Calculated properties

| Compound | Symmetry | Case | Method | Result | expt. |
|---|---|---|---|---|---|
| Al2CaC2 | #164 | - | an independent-particle absorption spectrum (r²SCAN, shifted to HSE06's gap) | high-frequency dielectric constant ε_∞ in the independent-particle approximation 7.39; Δn(ω→0) in the IPA 0.159; zero-frequency IPA refractive index n(0) 2.72; variation of the optical absorption onset with polarisation 0.03 eV; calculated energy of the absorption threshold above the fundamental gap 1.18 eV | - |
| In5Cu2Li3O10 | #10 | - | an independent-particle absorption spectrum (r²SCAN, shifted to HSE06's gap) | high-frequency dielectric constant ε_∞ in the independent-particle approximation 3.86; Δn(ω→0) in the IPA 0.136; zero-frequency IPA refractive index n(0) 1.97; variation of the optical absorption onset with polarisation 0.89 eV; calculated energy of the absorption threshold above the fundamental gap 2.28 eV | - |
| MoTaLiO6 | #113 | - | r²SCAN with independent particles and G0W0's gap | high-frequency dielectric constant ε_∞ in the independent-particle approximation 4.84; Abbe number 24.4; variation of the optical absorption onset with polarisation 0.01 eV; absorption coefficient at 285 nm 0.15 per μm | - |
| zinc-blende GaSb | F-43m | - | r²SCAN+rVV10 with independent particles and G0W0's gap | high-frequency dielectric constant ε_∞ in the independent-particle approximation 13.52; variation of the optical absorption onset with polarisation 0.00 eV; maximum theoretical power conversion efficiency (PCE) of a solar absorber layer 500 nm thick 27.5 %; absorption coefficient at 1064 nm 1.61 per μm | electronic permittivity 14.44 (cubic, 298 K) |
| Al6Sr4O11Te | #8 | - | r²SCAN with independent particles and HSE06's gap | high-frequency dielectric constant ε_∞ in the independent-particle approximation 3.16; Abbe number 17.9; variation of the optical absorption onset with polarisation 0.00 eV; absorption coefficient at 589 nm 0.00 per μm | - |
| InLiP2Se6 | #163 | - | r²SCAN+rVV10 with independent particles and HSE06's gap | high-frequency dielectric constant ε_∞ in the independent-particle approximation 7.28; variation of the optical absorption onset with polarisation 0.33 eV; maximum theoretical power conversion efficiency (PCE) of a solar absorber layer 500 nm thick 9.1 %; absorption coefficient at 589 nm 0.00 per μm | - |
| SbSeI (antimony selenoiodide) | #156 | gap: own, wavelength: 589, thickness: 500 | r²SCAN+D4 with independent particles and r²SCAN+D4's gap | high-frequency dielectric constant ε_∞ in the independent-particle approximation 12.48 | - |
| Na3Nb3O6(BO3)2 | P-62m | - | r²SCAN with independent particles and HSE06's gap | high-frequency dielectric constant ε_∞ in the independent-particle approximation 3.93; Abbe number 20.0; absorption coefficient at 589 nm 0.00 per μm | - |
| RbPt2S3 | R-3m | - | r²SCAN+rVV10 with independent particles and r²SCAN+rVV10's gap | high-frequency dielectric constant ε_∞ in the independent-particle approximation 8.51; variation of the optical absorption onset with polarisation 0.12 eV | - |
| Ba(N3)Cl | P21/m | gap: HSE06, wavelength: 589, thickness: 500 | r²SCAN+rVV10 with independent particles and HSE06's gap | high-frequency dielectric constant ε_∞ in the independent-particle approximation 3.49 | - |
| RbScS2 | R-3m | - | r²SCAN with independent particles and HSE06's gap | high-frequency dielectric constant ε_∞ in the independent-particle approximation 5.01; Abbe number 12.8; variation of the optical absorption onset with polarisation 0.05 eV; maximum theoretical power conversion efficiency (PCE) of a solar absorber layer 500 nm thick 0.4 %; absorption coefficient at 589 nm 0.00 per μm | - |
| ScOBr (scandium oxybromide) | #59 | gap: own, wavelength: 589, thickness: 500 | r²SCAN+D4 with independent particles and r²SCAN+D4's gap | high-frequency dielectric constant ε_∞ in the independent-particle approximation 4.06 | - |
| SrSbF5 | #57 | - | r²SCAN+rVV10 with independent particles and HSE06's gap | high-frequency dielectric constant ε_∞ in the independent-particle approximation 2.62; Abbe number 46.8; variation of the optical absorption onset with polarisation 0.13 eV; absorption coefficient at 589 nm 0.00 per μm | - |
| rock-salt-derived NbMg2N3 | #12 | - | an independent-particle absorption spectrum (r²SCAN, shifted to HSE06's gap) | high-frequency dielectric constant ε_∞ in the independent-particle approximation 7.99; variation of the optical absorption onset with polarisation 0.29 eV; calculated energy of the absorption threshold above the fundamental gap 1.00 eV | - |
| Rb2CuAlSb2 | Pmmn | - | r²SCAN+rVV10 with independent particles and HSE06's gap | high-frequency dielectric constant ε_∞ in the independent-particle approximation 9.91; variation of the optical absorption onset with polarisation 1.23 eV; maximum theoretical power conversion efficiency (PCE) of a solar absorber layer 500 nm thick 17.9 %; absorption coefficient at 589 nm 35.62 per μm | - |
| Ge2SbTe3Cl | #160 | - | r²SCAN+rVV10 with independent particles and HSE06's gap | high-frequency dielectric constant ε_∞ in the independent-particle approximation 25.63; variation of the optical absorption onset with polarisation 0.28 eV; absorption coefficient at 589 nm 72.48 per μm | - |